Computed values

* wurtzite AlN with Mg on 4.17% of the cation sites and O on 4.17% of the anion sites, stress-free, one quasi-random Al46Mg2N46O2 cell: r²SCAN (remark: the same calculation in r2SCAN+rVV10 missed its lab check) ion-clamped dielectric constant perpendicular to c 4.13, electronic dielectric constant along [0001] 4.31